Computed values

compound, space group, method, calculated band gap [eV], experimental value
B1 aluminum nitride, -, GW (G0W0@PBE), 6.0, "AlN (phase not stated): band gap = 6.2 eV (298 K, second group's measurement, ±0.1 eV, optical absorption)"
titania, Pnma, PBEsol0, 5.2, "TiO2 (anatase, I41/amd): band gap = 3.2 eV (bulk)"